{"compound": "Ga6AlP2As5", "space_group": "R3m", "system": "-1% uniaxial strain along [0001]", "method": "GFN1-xTB (tight binding)", "mean atomic volume [A^3/atom]": 23.1}
{"compound": "PbSnSTe", "space_group": "#25", "system": "-0.5% biaxial strain in the (001) plane", "method": "DFT (LDA)", "elastic strain energy [meV/atom]": 0.465, "average of the two in-plane principal stresses (tension taken as positive) [GPa]": -0.486}